Calculated properties

Q: What does DFT (r2SCAN) give for orthorhombic HoCoSi2 (space group Cmcm, orthorhombic)?
A: The second-order elastic constant C44 is 81.7 GPa, the second-order elastic constant C55 is 51.5 GPa and the second-order elastic constant C66 is 69.7 GPa.